Computed values

formula, space group, functional, result
ScMgCo, "Cmcm, #63", DFT (r2SCAN), volume 18.9 Å³/atom
ScRuIn5, "P4/mmm, #123", DFT (r2SCAN), states at the Fermi level 0.42 per eV per atom
Pb4CdF10, "R-3m, #166", DFT (r2SCAN), nearest neighbours (Cd–F) 2.23 Å; nearest neighbours (Pb–F) 2.48 Å
Ba2CuAl, "Amm2, #38", DFT (r2SCAN), interband ε2 (3 eV) 8.4; interband ε2 (5 eV) 2.8